Computed values

Formula, Space group, Theory, Result
GeV3O9, Cc, r2SCAN+U and HSE06, elastic constant (C11) 86.6 GPa; elastic constant (C12) 42.4 GPa; elastic constant (C13) 15.6 GPa; elastic constant (C22) 113 GPa; elastic constant (C23) 39.3 GPa; elastic constant (C33) 82.0 GPa
N₁₂OP₆Zn₄, "I4̄3m, #217", r2SCAN, elastic constant (C11) 264 GPa; elastic constant (C12) 122 GPa; elastic constant (C44) 108 GPa